Computed values

- GaMe3 adsorbed on bare Au(111), coverage 0.86 per nm², intact: r²SCAN+rVV10 (remark: the real surface's reconstruction is left out; at best metastable, as a reacted form is lower in r2SCAN+rVV10) deformation energy of the surface 0.01 eV, deformation energy of the adsorbate 0.27 eV, interaction energy of the deformed adsorbate and surface -1.11 eV, nonlocal dispersion term of the adsorption energy -0.52 eV
- thermal ALD of Ru on Ru(0001) from Ru(chd)(CO)3, then chd, doses: 10 Pa for 2 s then 100 Pa for 10 s, with 5 s purges, chd: 1,3-cyclohexadiene: a mean-field microkinetic model on RPBE//rev-vdW-DF2 (worse than guessing on published processes) (remark: this model missed its lab check; the model has no sink for the precursor's carbon, so any that stays limits growth; unlimited, CVD-like growth from an endless supply of gas, with solid C favoured; not yet steady) net Ru growth per cycle (400 °C) 100 atoms/nm²
- Zn2SnO4 (P4122) doped to 1.5×10²¹ cm⁻³ with Ti on the Zn sublattice (6.25% of sites), dopants: neutral and periodic, site neighbors: 6 O, lattice: undoped r2SCAN, site symmetry: 2, SOC: off: HSE06 on r²SCAN geometries (remark: this method missed its lab check; the Fermi level is uncertain) Fermi level above the valence band edge 4.557 eV, rise of the absorption edge 1.330 eV
- reaction Mo(PhEt)2* → Mo(cyclo[C(CHCH3)CHCHCHCHCH])(PhEt)* + H* on Mo(321) precovered with 5.4 CO per nm², 1.67 nm² cell, PhEt: ethylbenzene: RPBE//rev-vdW-DF2 (remark: the barrier may be too low, as DFT didn't follow the whole path) energy of the transition state relative to the gas-phase reactant 0.10 eV, energy of the transition state less that on the clean surface, both relative to the gas 2.22 eV
- CH4 adsorbed on Al-terminated NiAl(100): rev-vdW-DF2 C-H bond length within the adsorbate 1.10 Å
- gas-phase dissociative ionization e⁻ + MnCp(CO)(PH3) → MnCp(CO)⁺ + PH3 + 2 e⁻: ωB97M-V//ωB97X-D3(BJ) (remark: not checked against measurements; a ground state's spin is unsure) thermochemical threshold energy at 0 K 6.69 eV
- GaF3(01-12) plus one GaF3 unit, reaction Ga* + NH3(g) → Ga(NH3)* at the added Ga atom (originally bonded to 6 F), surface area of 2.01 nm² per cell: ωB97M-V//r²SCAN+rVV10 (remark: not checked against measurements) reaction energy of the ligand's uptake -1.74 eV
- alpha-SnO (P4/nmm), Ce on Sn's site: r²SCAN+rVV10 unpaired electrons (charge +1) 1, local moment on the Ce atom (charge +1, in its PAW sphere) 0.96 μB
- Zn₁ on hydroxylated α-Al2O3(0001) (15.3 bridging OH nm⁻²), unreacted adsorbed state: r²SCAN+rVV10 (remark: this method missed its lab check) binding energy against the free atom (positive if bound) 0.27 eV
- alpha-quartz SiO2 (P3221), S_O–Va_O, charge +1, spin 1/2, about C1 symmetry, nucleus: Si with 4 O at 1.58 to 1.81 Å, part of the defect, 4.5 Å from the atom with the most spin: DD-PBE0 on HSE06 geometries (remark: this charge is never the stable one; the isotropic part lacks core polarization) isotropic ²⁹Si hyperfine coupling a 0.08 MHz, axial ²⁹Si hyperfine coupling b (A∥ = a + 2b) -0.22 MHz
- organosilicate glass (SiCOH) with one methyl group to each Si (modelled as Si22C22O33H66), reaction Si-O + CH3OH → Si-OCH3 + H-O of one molecule with one Si-O bond, at one 1.63 Å bond picked for a low product, with the attacked Si bonded to 4 O, and the leaving O to 2 Si at an angle of 128° to the bond: r²SCAN+rVV10 (remark: the glass is a bond-switching model) zero-point correction to the energy of the molecule beside the bond before it reacts (relative to the free gas and the empty glass) 0.08 eV, zero-point correction to the transition-state energy (relative to the free gas and the empty glass) -0.01 eV, zero-point correction to the reaction energy (from the free gas and the empty glass) 0.06 eV
- clean Si(001)-2×1, with its top two layers of Ge, neutral Bi atom on Si's site, 2.36 nm² cell: r²SCAN+rVV10 (remark: the reference's carrier lies at the surface, so it depends on that one's depth) mean length of the Bi atom's bonds to the host (in the third atomic layer (between the dimer rows)) 2.68 Å, mean length of the Bi atom's bonds to the host (in the fourth atomic layer (between the dimer rows)) 2.65 Å, mean length of the Bi atom's bonds to the host (in the fourth atomic layer (under a dimer row)) 2.65 Å, mean length of the Bi atom's bonds to the host (in the sixth atomic layer) 2.62 Å, mean length of the Bi atom's bonds to the host (in the ninth atomic layer) 2.62 Å
- non-crystalline In–Ga–Zn oxide with [In]:[Ga]:[Zn] = 2:3:1, O atom (bonded to 1 In and 2 Ga at 1.93 to 2.17 Å), pristine structure from quench run 4: LAK on r²SCAN geometries (remark: such values missed their lab check; a learned potential made the glass) quadrupole coupling C_Q of ¹⁷O 1.75 MHz
- baddeleyite-type HfO2, Ca_Hf–Cu_i, charge +2, spin 1/2, about C1 symmetry, nucleus: Ca with 7 O at 2.18 to 2.39 Å and 1 Cu at 2.56 Å, part of the defect, 2.37 Å from the atom with the most spin: r²SCAN on HSE06 geometries (remark: the isotropic part lacks core polarization) isotropic ⁴³Ca hyperfine coupling a -2.04 MHz, axial ⁴³Ca hyperfine coupling b (A∥ = a + 2b) -1.39 MHz
- 4H-SiC, O_C–Sc_Si, 4H polytype, charge 0, spin 1/2, on the hexagonal site of C and the quasi-cubic site of Si, about C1 symmetry, nucleus: Sc with 1 O at 2.05 Å and 3 C at 2.11 to 2.15 Å, part of the defect, 3.05 Å from the atom with the most spin: DD-PBE0 on HSE06 geometries (remark: transition-metal guests' couplings missed their lab check) isotropic ⁴⁵Sc hyperfine coupling a 28.8 MHz, axial ⁴⁵Sc hyperfine coupling b (A∥ = a + 2b) 13.4 MHz
- amorphous GeSe2, reaction Ge-Se + HF → Ge-F + H-Se of one molecule with one Ge-Se bond, at one 2.56 Å bond picked for a low transition state, with the attacked Ge bonded to 2 Se, and the leaving Se to 2 Ge at an angle of 111° to the bond, in the product: r²SCAN+rVV10 (remark: a learned potential made the glass) Bader charge of the attacked Ge 0.99 e, Bader charge of the leaving Se -0.19 e, Bader charge of the molecule's F -0.77 e, Bader charge of the transferred H 0.04 e
- glassy InGaZnO4, O atom (neighbours Ga at 1.82 Å (which has 4 O), Ga at 1.86 Å (4 O), In at 2.23 Å (6 O); 2.54 Å from the defect) at an O vacancy with one H 2.3 Å away (charge +1; as H on metal; the missing O was bonded to 1 In, 1 Ga and 2 Zn; the metals nearest to the vacant site are Ga at 2.0 Å, Zn at 2.2 Å, Zn at 2.4 Å, In at 3.0 Å and Ga at 3.1 Å): r2SCAN (remark: such values missed their lab check; a learned potential made the glass) quadrupole coupling C_Q of ¹⁷O 5.22 MHz, field-gradient asymmetry η 0.55
- elementary step HCOOH(ad) → CHOH(ad) + O(ad) on acac-modified Ir(111) (ligand density 3.1 nm⁻²), 1.61 nm² cell, acac: acetylacetonate: harmonic transition-state theory on rev-vdW-DF2 (remark: this method missed its lab check on clean surfaces' barriers; the layer has a lower arrangement that the search missed; counts from the reactant's rearranged layer; the top may be too high, as its layer is in a higher form than the reactant's; the search may have missed a lower arrangement of the layer) log10 of the reaction probability per collision from the gas (300 °C, if the layer doesn't block it) -15.0
- amorphous In-Ga-Zn oxide (In:Ga:Zn = 1:3:2), O atom (bonded to 3 Ga and 1 Zn; 3.67 Å from the defect) at interstitial H (charge +1; as a hydroxyl; nearest metals Ga at 2.5 Å, Ga at 2.5 Å, Ga at 3.3 Å, Zn at 3.4 Å and Ga at 3.5 Å): r2SCAN (remark: such values missed their lab check; a learned potential made the glass) quadrupole coupling C_Q of ¹⁷O 3.76 MHz, field-gradient asymmetry η 0.36
- glassy Ga2O3, Ga atom (bonded to 4 O; 3.63 Å from the defect) at interstitial H (charge -1; as a hydroxyl; nearest metals Ga at 2.4 Å, Ga at 2.5 Å, Ga at 2.7 Å, Ga at 2.9 Å and Ga at 3.2 Å): HSE06 on r²SCAN geometries (remark: such values missed their lab check; a learned potential made the glass; metals trap two of the electrons; includes a lasting rearrangement of the glass) quadrupole coupling C_Q of ⁷¹Ga 7.9 MHz
- 3C-GaP, N_P–H_i, charge 0, spin 1/2, about C3v symmetry, nucleus: P with 4 Ga at 2.36 Å, 4.32 Å from the atom with the most spin, mean of 3 alike: HSE06 net spin on the atom (in its Voronoi cell) -0.001 electrons, net p spin on the atom (in its PAW sphere) -0.001 electrons
- bare θ-TaN(0001), ending in Ta, Cl atom (bonded to 3 Ta of the surface; one of 3 alike) of reacted MoCl5 (split into Cl2Mo (on Ta) and 3 × Cl (on Ta)), adsorbed at an areal density of 1.12/nm²: RPBE ΔSCF on r²SCAN+rVV10 geometries (remark: its lab check passed, but had no case like this; the surface is metastable, as it has a lower form; other products may be lower) core-level Cl 2p3/2 binding energy (from the Fermi level, calibrated to one measured line) 200.19 eV
- gas-phase abstraction Ru(chd)(CO)3 + Br → Ru(cyclo[CH2CHCHCHCHCH])(CO)3 + HBr, chd: 1,3-cyclohexadiene: transition-state theory with Eckart tunneling on PBE0-D3(BJ)//ωB97X-D3(BJ) (remark: not checked against measurements; overstated, as the saddle lies below the reactants) log10 of the rate constant in cm³ molecule⁻¹ s⁻¹ (100 °C, high-pressure limit) -9.6, log10 of the rate constant in cm³ molecule⁻¹ s⁻¹ (200 °C, high-pressure limit) -9.5, log10 of the rate constant in cm³ molecule⁻¹ s⁻¹ (300 °C, high-pressure limit) -9.6, log10 of the rate constant in cm³ molecule⁻¹ s⁻¹ (400 °C, high-pressure limit) -9.7
- Rh(c-C(CHCH3)CHCHCHCH)* → Rh* + c-C(CHCH3)CHCHCHCH* on Rh(100): harmonic transition-state theory on RPBE//rev-vdW-DF2 (remark: DFT didn't follow the whole path) log10 of the backward rate constant in s⁻¹ (300 °C, per site at unit coverages) 5.6